Calculated properties

Zr2MoWO10 (space group Cm) | MACE-MPA-0 (machine-learned potential) | highest zone-centre vibration of the computed cell 862.1 cm⁻¹
AlInO3 (space group R3c) | DFT (LDA) | hole mass (harmonic mean over directions) 2.620 m_e
WMoTe4 (space group P-6m2), neutral Mo vacancy, 24-atom cell, from the pure elements | PET-MAD-S 1.6 (machine-learned potential) (remark: doubtful: it includes the strain energy of another functional's geometry) | defect formation energy 2.75 eV
Si2N2O (space group Cmc21), neutral Si interstitial, 30-atom cell | HSE06@PBE | calculated widest gap near the Fermi level 3.299 eV | calculated gap between filled and empty levels 3.299 eV
PdNi3Si4 (space group Pm), Pt substituting for Ni (site 1 of 3), 8.33% Pt | DFT-PBE | density of states within about 0.4 eV of the Fermi level 0.310 states/eV per atom
(11-20)-oriented ScAlP2 surface (space group #156), 6.0 Å slab | PET-OMat-S (machine-learned potential) | surface energy 0.75 J/m2
Hf2ZrC3 (space group #164) | MACE-MPA-0 (machine-learned potential) | energy of formation -0.98 eV/atom
(0001)-oriented phenacite-type germanium nitride surface, 6.2 Å slab | PBE0@PBE | calculated smallest direct gap 2.843 eV